When a Ge dangling bond (backed by three Ge) near the interface of Al2O3 on Ge(001) (0.7 Å into the Ge from interface 1, the upper (001) face of Ge against Al2O3, total charge 0, reaction: Ge-H + H2O → Ge-OH + H2) is calculated with RPBE (remark: one path at one site in one model; an end point may not be fully relaxed; the path dips below its start; not checked against measurements), the energy of reaction (final minus initial state) is 0.16 eV.